Calculated properties

crystal & case & functional & remark & result \\
\hline
gaseous MoO2(OH)⁻ & singlet, anion of: hydroxodioxomolybdenum & ωB97X-D3(BJ) & - & minimum Mo–O distance between central atom and ligand 1.714 Å; longest Mo(center)–O(ligand) distance 1.936 Å; min ∠O-Mo-O 117 degrees; largest O–Mo–O bond angle 122 degrees \\
gaseous MoO2Cl2(OMe2)⁺ & doublet, in loosely held pieces, cation of: dichloro(dimethyl ether)dioxomolybdenum & ωB97X-D3(BJ) & - & Mo-O distance (min.) 1.666 Å; Mo-Cl distance (min.) 2.213 Å \\
gaseous MoO2H⁺ & triplet, rearranged, cation of: hydridodioxomolybdenum & ωB97X-D3(BJ) & - & Mo-O distance (min.) 1.622 Å; Mo–H interatomic distance 2.688 Å \\
gaseous MoO2Cl(OiPr)⁺ & doublet, cation of: chloro(isopropoxo)dioxomolybdenum & ωB97X-D3(BJ) & the ion is at best metastable & minimum Mo–O distance between central atom and ligand 1.649 Å; longest Mo(center)–O(ligand) distance 1.997 Å; Mo–Cl interatomic distance 2.211 Å; smallest Cl–Mo–O bond angle 112 degrees; largest Cl–Mo–O bond angle 113 degrees; min ∠O-Mo-O 105 degrees \\